With PET-MAD-S 1.6 (machine-learned potential), we obtain for neutral antisite Au on the Sn sublattice (AuSn) (next to 4 Au, 3 Sb and 3 Sn) in Au2InSn2Sb [R3m] (relative to the pure elements, supercell of 24 atoms) (remark: doubtful: it relaxed to a cell whose proportions differ from the given one's by over 8%) a formation energy of 0.0 eV.
With r²SCAN+rVV10, we obtain for a neutral interstitial Cu atom (Cu_{i}) in MnGeCl4 [C2/m] (36-atom supercell) a total spin moment per cell of 29 μ_B and a largest local magnetic moment (spin contribution) of 4.540 μ_B.
With r2SCAN, we obtain for a neutral Te vacancy (site 2 of 2) in Y6Si2AsTe3 [P-1] (36-atom cell) a N(E) within ~0.4 eV of E_F of 0.295 states/eV per atom.
With PBEsol+DMFT, we obtain for La2CrAl3 [P6_3/mmc] a highest long-lived on-site d-electron moment in the paramagnetic (PM) phase of 4.031 μ_B and a maximum short-time (τ = 0) d-shell moment of 4.172 μ_B.
With r2SCAN, we obtain for the neutral Sc vacancy (VSc) (site 2 of 2) in ScAuOSe [P2_1] (32-atom supercell) an average nearest-neighbor outward relaxation at the defect site of 0.200 Å and a maximum displacement of a host atom from its unrelaxed position of 1.397 Å.
With r²SCAN+D4, we obtain for the (100) surface of CaMgGa3 [I-4m2] (4.2 Å film) an E_surf of 1.0 J m⁻².
Calculations on Sr4BiBr5 [C2/m] with PBEsol yield a softest optical mode frequency at q = 0 (negative if unstable) of 26.64 cm⁻¹.
Calculations on the neutral Zn vacancy (VZn) (site 2 of 7) in HgZn7S8 [P3m1] (relative to the pure elements, supercell of 48 atoms) with PBEsol yield a formation energy of 3.6 eV.
With SevenNet-l3i5 (machine-learned potential), we obtain for the neutral O vacancy (VO) (next to 3 Cd, 1 Mg and 2 Zn) in MgCd2ZnO4 [P2/m] (relative to the pure elements, supercell of 32 atoms) a formation energy of 2.9 eV.
With r2SCAN, we obtain for a (100)-oriented TaNb2Al9 surface [C2/m] (film thickness 8.5 Å) a N(E) within ~0.2 eV of E_F of 0.740 states/eV per atom.
With r2SCAN, we obtain for Ca substituting for Pt (site 1 of 3) in PtS [P42/m] (1 in 16) a substitution energy E_sub of -1.9 eV.
With SCAN, we obtain for a (100)-oriented Na4GaI5 surface [C2/m] (film thickness 6.6 Å) an E_vac − E_VBM of 5.2 eV.
Calculations on Zr at the Nb position (ZrNb) in Nb2Ge [I4/mcm] (substituted fraction x = 1/16) with HSE06 yield a substitution energy E_sub of -0.5 eV.
Calculations on Rb2AuCl [R-3m] with PBEsol yield a m_e* of 0.42 m0.
With PBEsol, we obtain for Ru3Co2Ni2 [Cm] a softest optical mode frequency at q = 0 (negative if unstable) of 136.0 cm⁻¹.
Calculations on SrCuO4 [P-1] with r2SCAN (remark: doubtful) yield a m_e* of 1.45 m0.